## Mg3Pd in Pnma, #62
r2SCAN meta-GGA results
Vzz at the Pd nucleus: 2.95 ×10²¹ V/m²
(Vxx − Vyy)/Vzz at the Pd site: 0.43
abs(CQ) for Pd: 47.1 MHz
highest Pd NQR frequency: 13.7 MHz